Simulation summary

Y2ZnTe [R-3m, rhombohedral] (spin-orbit: if heavy) was studied in the bands' velocities (r²SCAN, with PBEsol's spin-orbit correction), where its r2SCAN plasma energy including any spin-orbit correction equals 3.35 eV. LuB2C2 [P4/mbm, tetragonal] was studied in the bands' velocities (r²SCAN, with PBEsol's spin-orbit correction), where its r2SCAN plasma energy including any spin-orbit correction equals 5.28 eV.